MoBr4 adsorbed on Si-terminated tetragonal MoSi2(112) precovered with 8.1 Cl per nm² (1.24 nm² cell) was studied in rev-vdW-DF2 (remark: the surface itself rearranges; the layer has a lower arrangement that the search missed; may include a further rebuilding of the surface), where its longest Mo-Br bond length within the adsorbate equals 2.40 Å.